Crystal; Symmetry; Case; Method; Remark; Result; measured
TaVP2; Imm2; (100) surface, 6.5 Å film; vdW-DF; doubtful: it includes the strain energy of another functional's geometry; surface energy 2.49 J/m²; -
Pb2TeS(11-20) surface; R-3m, no. 166; 10.9 Å thick layer; PET-OMAD-S (machine-learned potential); -; surface energy 0.47 J/m²; -
aluminum indium gallium arsenide (Al5In2GaAs8); I-4m2, no. 119; -; PET-MAD-S 1.6 (machine-learned potential); -; volume 24.2 Å³ per atom; -
Sb2Se3; Pnma, no. 62; two-dimensional structure, 2 ML; r²SCAN+D3(BJ); -; electron affinity 4.15 eV; Sb2Se3 (Pnma): electron affinity 4.15 eV
cadmium mercury zinc sulfide (CdHgZn2S4); P3m1, no. 156; (11-20) surface, 8.0 Å thick layer; DFT (PBE); -; "mean distance to the nearest neighbour 2.378 Å; distance between the film's outermost nuclei 6.694 Å; shortest distance between two atoms 2.272 Å"; -
titanium molybdenum carbide (TiMoC); P3m1, no. 156; (11-20) surface, 6.0 Å thick layer; DFT (LDA); doubtful: it includes the strain energy of another functional's geometry; surface energy 3.54 J/m²; -
indium aluminum phosphide (In3Al2P5); Imm2, no. 44; -; DFT (PBE); -; volume 24.0 Å³ per atom; -
WSeTe; R3m; sheet, 1 layer; DFT (LDA); -; formation energy -0.27 eV per atom; -